Computed values

PBE0 run on monoclinic hafnium dioxide, pair made of O-site S and the N interstitial (remark: S_O–N_i(-1) can rearrange into a lower defect; S_O–N_i can rearrange into a lower defect; N_i can rearrange into a lower defect; a level of S_O–N_i may be missing) finished: binding energy for (S_O-Nᵢ)⁻ formed from S_O⁰ + Nᵢ⁻ (positive if bound) = 0.10 eV